{"formula": "AlB2-type ZrB2", "sg": "P6/mmm", "case": "-0.8% uniaxial strain along [11-20]", "xc": "DFT (PBE)", "density of electronic states g(E) within roughly 0.2 eV on either side of the Fermi level [states/eV per atom]": 0.096, "strain energy E_s [meV atom⁻¹]": 1.165, "longitudinal stress in uniaxial tension (+) or compression (−) [GPa]": -4.364}